First-principles data

| formula | symmetry | system | method | remark | result |
|---|---|---|---|---|---|
| SnSi5C2Ge4 | P3m1 | neutral C vacancy (V_C) (4-fold site), 36-atom supercell, referenced to the pure elements | DFT (PBEsol) | doubtful: a reported test of magnetic order or of stability may not show what is said of it | formation energy E_f -0.16 eV |
| Ca2BiSbO7 | Imma | - | DFT (PBEsol) | - | conduction-band effective mass 0.29 m_0 |
| FeIr4ZnGa2 | P4/mmm | - | DFT (PBEsol) | - | DOS within ~0.4 eV of E_F 0.406 states/eV per atom; spin polarization near E_F -24.83 %; maximum atom-resolved spin moment 3.186 μ_B |
| Pt2Ag5 | - | (100) film, slab thickness ca. 9 Å, Miller indices {310} in the underlying cubic lattice, Hg substitution at the outermost Ag positions | v2-sregTM | - | workfunction 4.89 eV |
| Hf8C4N | R-3m | Bi atom occupying a Hf lattice site (Bi_Hf) (3-fold site), on 1 of 16 sublattice sites | r2SCAN meta-GGA | - | DOS within ~0.4 eV of E_F 0.390 states/eV per atom |
| Sc2Ru3Al | Cmmm | (100) facet, 10.8 Å slab | DFT (PBEsol) | - | workfunction 4.34 eV |
| Y2CI2 | R-3m | - | r2SCAN+D3(BJ) | - | a 3.858 Å; lattice constant c 31.40 Å |
| Y3Ir2Pd | C2/m | Ni atom occupying a Pd lattice site (Ni_Pd), on 1 of 4 sublattice sites | r2SCAN meta-GGA | - | DOS within ~0.4 eV of E_F 0.435 states/eV per atom |
| CaNiGe | P4/nmm | Ga atom occupying a Ge lattice site (Ga_Ge), on 1 of 8 sublattice sites | vdW-DF2 | - | energy of substitution 0.14 eV |
| Sr2GaGeN | P2_1/m | - | r2SCAN meta-GGA | - | atomic volume 23.4 Å³/atom |
| La2Hf2O5Se2 | I4/mmm | - | r2SCAN meta-GGA | - | formation energy per atom -3.37 eV atom⁻¹ |
| LiCl | P6_3/mmc | (10-10) facet, 12.3 Å slab | SCAN | - | ionization energy 7.93 eV |
| CaHOF | Pmn2_1 | (100) facet, 8.8 Å slab | r2SCAN meta-GGA | - | ionization energy 5.67 eV |
| Li2Ba2SbBi | P-6m2 | (11-20) surface, 7.4 Å film | DFT-LDA | - | ionization energy 3.52 eV |
| Hf8Ti4Os3Ru | I4/mmm | - | r2SCAN meta-GGA | - | DOS within ~0.4 eV of E_F 1.036 states/eV per atom |
| Zn2GeSi2O8 | C2/m | neutral Si-on-Zn antisite (Si_Zn), 39 atoms/cell | r2SCAN+D3(BJ)-ATM | - | calculated max. energy gap near E_F 2.466 eV; calculated HOMO-LUMO gap 1.208 eV |